When BaMg2Cu2 (I4/mmm) (+0.75% uniaxial strain along [001]) is calculated with SG4 (remark: without LO-TO splitting), the ω_max(Γ) is 252 cm^-1. We ran r²SCAN on Ba3La3AlGa2Si3 (C2) (remark: without LO-TO splitting) and found that its ω_max(Γ) is 326 cm^-1. When CsAlS2 (C2/c) ([010] axis strained uniaxially by +0.8%) is calculated with PBEsol (remark: without LO-TO splitting), the ω_max(Γ) is 518 cm^-1. When In5GaP4Sb2 (C222) (+0.5% uniaxial strain along [010]) is calculated with MACE-MPA-0 (machine-learned potential) (remark: without LO-TO splitting), the ω_max(Γ) is 306 cm^-1. When GaAlNP (P3m1) (at 3 GPa) is calculated with PBEsol (remark: without LO-TO splitting), the ω_max(Γ) is 679 cm^-1. When LiYNiSi (F-43m) (in the LiYPdSi lattice) is calculated with LDA (remark: without LO-TO splitting), the ω_max(Γ) is 363 cm^-1. We ran SG4 on ordered CaS0.5Te0.5 (P4/mmm) (remark: without LO-TO splitting) and found that its ω_max(Γ) is 242 cm^-1. We ran MACE-MPA-0 (machine-learned potential) on AuHg2BSe4 (I-4) (remark: without LO-TO splitting) and found that its ω_max(Γ) is 462 cm^-1.